Al$_2$Ti$_3$V$_3$C$_4$ [#156]; DFT-PBE; density of states within about 0.4 eV of the Fermi energy 0.445 states/eV per atom
Pt$_3$CoFe$_3$ [#8]; DFT-PBE; density of states within about 0.2 eV of the Fermi energy 0.924 states/eV per atom; electron spin polarization in an energy window around E$_F$ -50.21 %; maximum local spin moment 2.781 μ_B
NbSc$_2$SrO$_6$ [#155]; DFT-PBE; DOS at the Fermi level 0.581 states/eV per atom
GaIn$_2$N$_3$ [#156]; PET-MAD-S 1.6 (machine-learned potential); mean atomic volume 14 Å³ per atom
LaYLu2O6 [P-3m1]; DFT-PBE; mean atomic volume 16 Å³ per atom
GeSi$_5$N$_8$ [#166]; GFN1-xTB (tight binding); mean atomic volume 9 Å³ per atom
hexagonal GaInO$_3$ [#194], +3% uniaxial strain along [0001], other dimensions held; DFT (LDA) (remark: doubtful); harmonic mean of the directional hole effective masses 1.706 m_0
AlGa$_3$As$_4$ [#8], -3% biaxial strain in the (010) plane; GFN1-xTB (tight binding); mean atomic volume 23 Å³ per atom